Simulation summary

mBJ run on ordered Al0.5Ga0.5N in Pmc21, orthorhombic, 1 + 1 superlattice finished: calculated VBM–CBM gap = 3.97 eV
DFT-LDA run on CaSnF2I2 in P4mm, tetragonal finished: C33 = 29.81 GPa, C44 = 16.35 GPa, highest zone-center phonon frequency of the computed cell = 304.8 cm-1, polycrystalline Poisson's ratio ν (Hill average) = 0.265
DFT-LDA run on SrBaHfSnO6 in P4/mmm, tetragonal, 2 + 2 superlattice finished: crystallographic density D_x = 7.589 g/cm^3, average distance from each atom to its closest neighbor = 2.196 Å, unit-cell edge length a = 4.080 Å, c lattice constant = 16.25 Å, average bond length from Hf to its 6 closest atoms = 2.040 Å, average bond length from Sn to its 6 closest atoms = 2.034 Å
DFT-LDA run on HfNbVTiSi8 in Amm2, orthorhombic, 2 + 2 superlattice (remark: doubtful: it includes the strain energy of another functional's geometry) finished: E_f = -0.54 eV per atom
DFT-LDA run on GeBi2SeTe3, two-dimensional (2D) nanosheet, two layers, turned 180°, Se over a deeper Te (remark: doubtful: it includes the strain energy of another functional's geometry) finished: interlayer binding energy of the bilayer = 0.233 J m⁻²
DFT (PBE) run on ordered NbAs0.5P0.5 in Pmm2, orthorhombic, 1 + 1 superlattice (remark: doubtful: it includes the strain energy of another functional's geometry) finished: E_f = -0.82 eV per atom
DFT (PBE) run on Co4Mn2TiSb in P4/nmm, tetragonal, 2 + 2 superlattice finished: E_f = -0.20 eV per atom
DFT (PBE) run on BInP2 in P-4m2, tetragonal finished: E_f = 0.06 eV per atom
r²SCAN+D3(BJ) run on CdCl2, sheet, two layers, parallel, Cl over Cl finished: unit-cell edge length a = 3.825 Å, average distance from each atom to its closest neighbor = 2.643 Å, z_max − z_min of the atomic positions = 9.449 Å, spacing d between monolayer centers in the bilayer = 6.543 Å
PET-OMAD-S (machine-learned potential) run on Hf2Ti2CN in I-4m2, 1 + 1 superlattice finished: compression modulus = 156 GPa
SCAN run on Bi2S3, sheet (remark: doubtful: it includes the strain energy of another functional's geometry) finished: E_f = -0.31 eV per atom
DFT-LDA run on bct Sn in I4/mmm, tetragonal finished: ρ_0λ along c = 6.891 10⁻¹⁶ Ω m²
PET-OMAD-S (machine-learned potential) run on ordered Cd0.25Hg0.25Zn0.5S0.5Se0.5 in P3m1, trigonal, 1 + 1 superlattice finished: E_f = -0.55 eV per atom
DFT (PBEsol) run on ordered Hg0.5Mg0.5Se in P63mc, hexagonal finished: volume = 27.6 A^3/atom
DFT (PBE) run on BaSrCl4 in P4/mmm, 1 + 1 superlattice finished: CBM effective mass = 0.49 m_e
LDA (VWN) run on Ce2TeI2, two-dimensional (2D) nanosheet, two layers, parallel, I over Te finished: net magnetic moment μ = 0.45 μ_B/atom
DFT (PBEsol) run on ordered AgGaSe0.5S0.5Te in P3m1, trigonal, 1 + 1 superlattice finished: crystallographic density D_x = 7.043 g/cm^3, average distance from each atom to its closest neighbor = 2.714 Å, unit-cell edge length a = 3.779 Å, c lattice constant = 13.75 Å, average bond length from Se to its 6 closest atoms = 2.727 Å, average bond length from S to its 6 closest atoms = 2.657 Å
HSE06+D3(BJ) run on BiSbSe3, two-dimensional (2D) nanosheet, two layers, parallel, Se over a deeper Se (remark: doubtful) finished: electron affinity (EA) = 4.87 eV
PET-OMat-S (machine-learned potential) run on ordered Mg0.25Zn0.25Cd0.5Te in Pmm2, orthorhombic, 2 + 2 superlattice finished: E_f = -0.56 eV per atom
PET-OMat-S (machine-learned potential) run on Co2Pt2CuNi in Pmm2, orthorhombic, 1 + 1 superlattice finished: volume = 12.8 A^3/atom
DFT (PBEsol) run on MnFe3Ni3Co in Amm2, orthorhombic, 1 + 1 superlattice finished: volume = 11.2 A^3/atom
DFT (PBE) run on CoNiCu2 in P4mm finished: E_f = 0.05 eV per atom
DFT (r2SCAN) run on CoIr in P-6m2, hexagonal, 1 + 1 superlattice (remark: not the ground state) finished: net magnetic moment μ = 1.29 μ_B/atom
PW91+SOC run on Y2PtAuZn2 in P4mm, 1 + 1 superlattice finished: mean density of states in a window of roughly ±0.4 eV centred on E_F = 0.410 states/eV per atom